monoclinic Zn11Ga2O14 in P2/m, monoclinic, no spin
functional: r²SCAN+U
volumetric mass density: 5.79 g cm⁻³

cubic Cs2Te in Fm-3m, cubic
functional: hybrid DFT (HSE06)
calculated Eg^dir: 3.10 eV
measured: Cs2Te (Pnma): band gap = 3.3 eV

Cr2Mn in P-3m1, (11-20) surface
functional: r²SCAN+rVV10
surface energy per unit area: 2.05 J/m^2

(110) tetragonal Zn2BeWN4 surface in I-4, tetragonal
functional: DFT (r2SCAN)
surface energy per unit area: 1.82 J/m^2